DFT results

V₄In₂CN (P3̄m1) was studied in r²SCAN+SOC, where its near-Fermi-level density of states (DOS, window half-width ≈ 0.4 eV) equals 0.749 states/eV per atom.

the (1 1 0) CrMnAl₂ surface (P4mm) (8.2 Å thick) was studied in HSE06, where its near-Fermi-level density of states (DOS, window half-width ≈ 0.2 eV) equals 0.203 states/eV per atom.

Within PBEsol, the (110) surface of HfRhNiSn (F-43m) (6.7 Å film) is found to have a work function of 4.13 eV.

Within WC, a (0001) film of Pt₂In₃ (around 11 angstroms thick, outermost indium swapped out for zinc) is found to have a near-Fermi-level density of states (DOS, window half-width ≈ 0.2 eV) of 0.406 states/eV per atom.

Within PBEsol, ordered Mg₀.₇₅Zn₀.₂₅MoO₄ (C2) (remark: doubtful) is found to have a harmonic mean of the directional hole effective masses of 2.364 mₑ.

the (0 0 1) inverse perovskite Sr₃GeO surface (Pnma) (7.1 Å thick) was studied in PBEsol, where its electron affinity equals 1.95 eV.

Within MS-PBEl, the (1 0 0) ZrAl₂Si surface (I4/mmm) (7.7 Å thick) is found to have a near-Fermi-level density of states (DOS, window half-width ≈ 0.2 eV) of 0.408 states/eV per atom.

Within PBEsol, the (0 0 1) Rh₄Ni surface (Immm) (19.7 Å thick) is found to have a work function of 4.87 eV.

A neutral Ba vacancy in Ba6Ga5O (R-3c) (24-atom cell, from the pure elements) was studied in MACE-MPA-0 (machine-learned potential), where its formation energy E_f equals 1.14 eV.

Within MACE-MPA-0 (machine-learned potential), Sc₂PdAu (P4/mmm) is found to have an incompressibility of 87 GPa.

Within MGGAC, the Co(Se) defect in β-InSe (x_Co = 6.25%) (remark: doubtful) is found to have a net μ_spin per cell of 1 μ_B and a maximum spin magnetic moment on a single atom of 1.757 μ_B.

Within r²SCAN, the (1 0 0) LaAuGaAl₂ surface (Imm2) (4.3 Å thick) (remark: doubtful) is found to have a near-Fermi-level density of states (DOS, window half-width ≈ 0.2 eV) of 0.498 states/eV per atom.